Calculated properties

## Sn2P2O7 (P-1)
r2SCAN+rVV10 results
hole effective mass at 22 degrees from the crystallographic a direction: 0.83 m0
hole mass 26° off [110]: 1.0 m0
hole mass 15° off [011]: 5.5 m0

## Zn3Rb2GeP4 (C222, #21)
HSE results
computed minimum direct band gap: 0.81 eV
computed fundamental gap including spin–orbit effects: 0.80 eV

## Co5WTi6 (Immm, #71)
r²SCAN results
volume dependence of the magnetic moment, ∂ln m/∂ln V: 2.47
inverse volume compressibility: 161 GPa

## RhGeSb (P2_1/c, #14)
r²SCAN results
interband contribution to ε_2 at 3 eV: 19
interband contribution to ε_2 at 5 eV: 10

## FeCO7S (P-1, #2)
r2SCAN+U+rVV10 results
elastic stiffness constant C45: 0.2 GPa
elastic stiffness constant C46: -0.7 GPa
elastic stiffness constant C56: -0.8 GPa

## NiRuZnAl (Pmmm)
r²SCAN results
main component V_zz of the EFG tensor at Al: 1.89 ×10²¹ V/m²
(V_xx − V_yy)/V_zz at the Al site: 0.69
Al quadrupolar coupling constant C_Q (absolute value): 6.70 MHz
highest Al NQR frequency: 1.87 MHz

## FeCr2SeS3 (Imm2)
r²SCAN results
CBM effective mass: 3.60 m0

## 3R-CaGe2
r²SCAN results
real dielectric function ε_1(633 nm): 21
dielectric loss factor ε″ at 633 nm wavelength: 11

## AuAsF7 (Imma, #74)
r²SCAN results
CBM effective mass: 3.90 m0

## Bi2PdHo5 (Pnma, #62)
r2SCAN+rVV10 results
Ho 5d electron count per atom (filled states): 2.1
band center ε_5d − E_F of occupied Ho states: -2.04 eV
Pd 4d electron count per atom (filled states): 9.1
band center ε_4d − E_F of occupied Pd states: -3.87 eV
Bi 6s electron count per atom (filled states): 1.6
band center ε_6s − E_F of occupied Bi states: -11.57 eV

## ZnAuTe2 (I-42d)
r2SCAN+rVV10 results
unscreened Drude ħω_p: 3.58 eV
unscreened plasma energy (minimum over polarisation directions): 3.49 eV
lowest bulk plasmon energy: 1.87 eV
spectral width of the transmission window above the plasmon: 0.00 eV
fraction of incident sunlight absorbed by an opaque specimen: 57 %
light transmittance τ_v of a 10 nm layer: 84 %

## KRbAs3 (Fmmm, #69)
r2SCAN with spin–orbit coupling results
spin-orbit-induced spin splitting in the valence band: 0.00 meV
spin-splitting coefficient α_VB: 0.00 eV Å
SOC-induced conduction-band spin splitting: 0.00 meV
spin-splitting parameter α of the conduction band: 0.00 eV Å

## In4AuPdBa2 (Amm2, #38)
r²SCAN results
hyperbolic window width: 0.00 eV
mean imaginary part of the interband dielectric function from 800 to 2500 nm: 30

## ScBi2Na3Te6 (C2/m, #12)
r2SCAN+rVV10 shifted to the HSE06 gap results
index of refraction at 589 nm for light polarized perpendicular to the ab-plane: 3.41
index of refraction along a at a wavelength of 589 nm: 4.58
b-axis refractive index at 589 nm: 4.63

## V2Mn4Zn3C3 (C2/c)
r²SCAN results
nearest-neighbour V–C distance: 1.96 Å
nearest-neighbour Mn–C distance: 2.00 Å
nearest-neighbour Mn–Zn distance: 2.66 Å

## Hf2NiP2 (P63/mmc)
r²SCAN results
rigidity modulus: 94.4 GPa
Young's modulus: 241 GPa
Poisson's ratio (μ): 0.27
volumetric mass density: 10.2 g/cm³
inverse volume compressibility: 174 GPa
universal anisotropic index: 0.29